Task: estimate the GGA-PBEsol result for Sr2SnO4 (Pbam).
Answer: mean electronic relative permittivity 4.047 and long-wavelength refractive index (mean over directions) 2.012

Task: estimate the GGA-PBEsol result for H4FeO2Br2 (C2/m).
Answer: net moment 0.4 μB per atom

Task: estimate the LDA result for hexagonal boron nitride (+1.2% uniaxial strain along [1-100]).
Answer: calculated band gap 3.9 eV
Measurements on unstrained BN (hexagonal, P63/mmc) find a band gap of 5.9 eV (direct).

Task: estimate the LDA (VWN) result for Mg5ZnTe6 (P-31m) (remark: doubtful: it includes the strain energy of another functional's geometry).
Answer: energy of mixing from MgTe and ZnTe in the P63/mmc structure 15.49 meV/atom